First-principles data

Rb<sub>2</sub>PtI<sub>5</sub> (Cmmm, no. 65)
functional: r2SCAN+rVV10
C<sub>abs</sub>/V of a small sphere in water (400–700 nm): 10 μm²/μm³
C<sub>abs</sub>/V of a small sphere in water (700–1350 nm): 17 μm²/μm³

NaCl-type TmAs
functional: r2SCAN
Tm 5d PDOS at E<sub>F</sub> (states/eV/Tm atom): 0.084
As 4s PDOS at E<sub>F</sub> (states/eV/As atom): 0.00
As 4p PDOS at E<sub>F</sub> (states/eV/As atom): 0.072